{"formula": "O-covered Ir(111) (0.25 ML, fcc sites, 2×2)", "case": "surface Ir atom (bonded to H and 9 Ir; 1.2 Å below the adsorbate-free surface's top heavy atom) beside the adsorbed product of the step Pt(MeCp)Me3 → C9H15Pt* + H* (Pt(MeCp)Me3 dissociates at a C-H bond of the ring's methyl), surface coverage 0.98 nm⁻²", "xc": "PBEsol ΔSCF on r²SCAN+rVV10 geometries", "remark": "its lab check passed, but had no case like this; the product may have lower forms", "Ir 4f7/2 BE (vs. E_F, one-point calibration to experiment) [eV]": 60.42, "Ir 4f7/2 binding energy shift relative to the substrate peak [eV]": -0.39}